Calculated properties

formula & symmetry & case & lab value & theory & remark & E$_{surf}$ [J/m²] \\
\hline
VGeO4 & Cmmm & (100) surface, 12.7 Å film & - & DFT-PBEsol & - & 0.79 \\
(10$\bar{1}$0) rhombohedral VTaC$_{2}$ surface & R$\bar{3}$m & t$_{film}$ = 5.2 Å & - & PET-MAD-S 1.6 (machine-learned potential) & - & 3.61 \\
MnAu2 & I4/mmm & (001) surface, 4.3 Å film & - & PET-OMat-S (machine-learned potential) & - & 1.06 \\
monoclinic CuF2 & P21/c & (001) surface, 7.0 Å film & - & RPBE & doubtful: it includes the strain energy of another functional's geometry & 0.32 \\
(010) orthorhombic TaW surface & Cmmm & t$_{film}$ = 13.9 Å & - & DFT (LDA) & doubtful: it includes the strain energy of another functional's geometry & 3.09 \\
cubic ZnTe (zinc telluride) & F$\bar{4}$3m & (110) facet, t$_{film}$ = 6.6 Å & surface energy = 0.56 J/m² ((110) face, fracture energy, fracture experiments) & PET-OMat-S (machine-learned potential) & - & 0.25 \\
(10$\bar{1}$0) wurtzite gallium antimonide surface & - & t$_{film}$ = 7.5 Å & - & PET-OMAD-S (machine-learned potential) & - & 0.45 \\
(100) orthorhombic RuAsP surface & Pmn2$_{1}$ & t$_{film}$ = 7.3 Å & - & DFT-r2SCAN & doubtful: it includes the strain energy of another functional's geometry & 1.72 \\
hcp Pb & P63/mmc & (10-10) surface, 14.9 Å film & Pb (fcc, Fm-3m): mean surface energy = 0.61 J/m² (best value, extrapolated to 0 K) & MEAM (force field) & - & 0.37 \\
(100) orthorhombic CdZn$_{2}$S$_{2}$Se surface & Imm2 & t$_{film}$ = 5.9 Å & - & AM05 & doubtful: it includes the strain energy of another functional's geometry & 0.44 \\
(110) fluorite-type cobalt disilicide surface & Fm$\bar{3}$m & t$_{film}$ = 9.4 Å & - & PET-OMAD-S (machine-learned potential) & - & 1.94 \\
(110) tetragonal Ti$_{2}$AgZn surface & P4/mmm & t$_{film}$ = 6.0 Å & - & DFT-PBEsol & - & 1.77 \\
ZnSnN2 & P-6m2 & (11-20) surface, 7.3 Å film & - & DFT (LDA) & - & 1.25 \\
TiNbGe4 & F222 & (110) surface, 8.7 Å film & - & DFT-PBE & - & 1.70 \\
cubic LiI (lithium iodide) & Fm$\bar{3}$m & (110) facet, t$_{film}$ = 6.3 Å & - & DFT-PBEsol & - & 0.27 \\
(001) NaCl-type scandium monocarbide surface & - & t$_{film}$ = 18.5 Å & - & rVV10 & - & 1.56 \\
(001) rock-salt yttrium mononitride surface & - & t$_{film}$ = 4.9 Å & - & RPBE & doubtful: it includes the strain energy of another functional's geometry & 0.77 \\
HfGe2 & Cmcm & (010) surface, 7.4 Å film & - & CHGNet 0.3.0 (machine-learned potential) & - & 0.65 \\
chalcopyrite CuInSe2 & I-42d & (110) surface, 10.2 Å film & - & DFT (LDA) & doubtful: it includes the strain energy of another functional's geometry & 0.52 \\
low cristobalite (silicon dioxide) & - & (100) facet, t$_{film}$ = 10.1 Å & SiO2 (amorphous): mean surface energy = 0.259 J/m² (296 K, surface in air, HF solution calorimetry) & DFT (LDA) & doubtful: it includes the strain energy of another functional's geometry & 2.20 \\
NiZnSn2 & P-3m1 & (11-20) surface, 8.3 Å film & - & DFT-PBEsol & - & 1.02 \\
(100) tetragonal SnSi$_{2}$CGe$_{2}$ surface & I$\bar{4}$m2 & t$_{film}$ = 5.5 Å & - & DFT-r2SCAN & doubtful: it includes the strain energy of another functional's geometry & 0.75 \\
(001) orthorhombic HfTi$_{2}$N$_{3}$ surface & Immm & t$_{film}$ = 13.7 Å & - & DFT-PBEsol & - & 2.95 \\
(100) orthorhombic CrCTe surface & Pmn2$_{1}$ & t$_{film}$ = 6.8 Å & - & AM05 & doubtful: it includes the strain energy of another functional's geometry & 0.64 \\